{"compound": "Nb-Pt compound NbPt3", "system": "slab cut parallel to the (100) plane, about 9 Å thick, with Pd for the outermost Pt", "method": "HSE06", "work function [eV]": 4.7}
{"compound": "BaSrPtGe", "space_group": "R3m", "method": "HSE06", "remark": "doubtful: it includes the strain energy of another functional's geometry", "energy of formation [eV/atom]": -0.8}
{"compound": "indium gallium aluminum phosphide InGaAlP3", "space_group": "Cc, monoclinic", "system": "(010) facet, 11.9 Å film", "method": "LDA", "electron affinity [eV]": 4.3}
{"compound": "Hf3Co2Ga4", "space_group": "P-6", "system": "Sn substituting for Ga (9-fold site), 12.5% Sn", "method": "PBEsol", "density of states within about 0.4 eV of the Fermi level [states/eV per atom]": 0.460}
{"compound": "SnGe5Si8", "space_group": "Cm, monoclinic", "system": "neutral missing Ge atom (v(Ge)) (next to 1 Ge, 1 Si and 2 Sn), 42-atom cell, from the pure elements", "method": "PET-OMat-S (machine-learned potential)", "defect formation energy [eV]": 1.5}
{"compound": "Sc-Ni-Zn-Ga compound Sc4Ni2ZnGa", "space_group": "R-3m, rhombohedral", "system": "Pt replacing Ni (Pt(Ni)), 1 in 8", "method": "PBEsol", "density of states within about 0.4 eV of the Fermi level [states/eV per atom]": 0.705}
{"compound": "hexagonal YH3O3", "space_group": "P6_3/m, hexagonal", "system": "Sr replacing Y (Sr(Y)), 1 in 4", "method": "LDA", "remark": "doubtful: the moment doesn't fit the electron count, so bands are partly filled on this k-mesh", "calculated widest gap near the Fermi level [eV]": 3.661, "calculated gap between filled and empty levels [eV]": 0.000}
{"compound": "TaNbWMo", "space_group": "F-43m", "system": "(110) surface, 9.1 Å film", "method": "r2SCAN", "mean distance to the nearest neighbour [Å]": 2.736, "distance between the film's outermost nuclei [Å]": 6.756, "shortest distance between two atoms [Å]": 2.733}
{"compound": "cesium yttrium manganese bromide CsYMnBr6", "space_group": "P312, trigonal", "system": "Ba replacing Cs (Ba(Cs)), 1 in 6", "method": "r²SCAN+rVV10", "net spin moment of the cell [μB]": 29, "largest spin moment on one atom [μB]": 4.514}
{"compound": "Co-Ni-Cu compound CoNiCu", "space_group": "P4/nmm, tetragonal", "system": "(100) facet, 4.9 Å film", "method": "LDA", "density of states within about 0.2 eV of the Fermi level [states/eV per atom]": 1.016, "spin polarisation near the Fermi level [%]": -64.36, "largest spin moment on one atom [μB]": 1.826}
{"compound": "Hf6VCN6", "space_group": "I4/mmm, tetragonal", "system": "F replacing N (F(N)) (site 1 of 3), 16.7% F", "method": "PBEsol+DMFT", "largest lasting moment of a d shell in the paramagnet [μB]": 0.604, "largest instantaneous moment of a d shell [μB]": 1.848}
{"compound": "lithium osmium fluoride LiOsF6", "space_group": "R-3, rhombohedral", "method": "r2SCAN", "net moment [μB/atom]": 0.4}
{"compound": "Al3GaPAs2Sb", "space_group": "P1, triclinic", "method": "HSE06", "hole mass (harmonic mean over directions) [m_e]": 0.244, "energy of mixing from Ga4PAs2Sb and Al4PAs2Sb in the I-4 structure [meV/atom]": 2.214}
{"compound": "Zr-Nb-Sn compound ZrNbSn", "space_group": "I4/mmm, tetragonal", "system": "Pb replacing Sn (Pb(Sn)), 1 in 10", "method": "r2SCAN", "lattice constant a [Å]": 4.054, "lattice constant c [Å]": 15.57, "mean distance from the doped site to its 9 nearest neighbours [Å]": 2.964, "change in volume per atom [%]": 0.328}
{"compound": "zirconium sulfide ZrS2", "space_group": "R-3m, rhombohedral", "system": "nanosheet, 5 layers", "method": "HSE06+D3", "mean electron mass [m_e]": 0.49}
{"compound": "Hf-Zr-Au-Ag compound HfZrAuAg", "space_group": "P4mm, tetragonal", "method": "PBEsol", "volume [Å³/atom]": 19}